First-principles data

antiferrodistortive SrTiO3, vacancy–H complex (V(Sr)–H(i)), net charge -1 e by r2SCAN (remark: such values missed their lab check, which had only other elements) → initial-state Ti 2p binding-energy shift from the perfect crystal (mean over 2 atoms 3.0 Å from the defect's centre) -0.05 eV, initial-state Sr 3d binding-energy shift from the perfect crystal (one atom 3.5 Å from the defect's centre) 0.03 eV, initial-state Sr 3d binding-energy shift from the perfect crystal (one atom 4.4 Å from the defect's centre) 0.09 eV